Crystal & Case & Theory & Remark & Result \\
\hline
Ag atom at the [1$\bar{2}$10]-axis symmetric tilt grain boundary on the (20$\bar{2}$1) plane of hcp Ru & Ru substitutional site, 1.2 Å off the boundary plane, 1 solute/0.72 nm² & r2SCAN & this method missed its lab check & segregation energy from a substitutional site in bulk Ru (negative if bound) -0.34 eV \\
Ge at the Ru(0001)/Si-terminated 3C-SiC(111) coincidence interface & 1 solute per 0.76 nm², 4:3 surface unit cell match, twist angle 30°, SiC strain 1.4% and 1.4% & PBEsol & not checked against measurements; an idealized interface, with no sites tried inside the SiC & segregation energy from a substitutional site in bulk Ru (negative if bound) (most stable site) -0.55 eV \\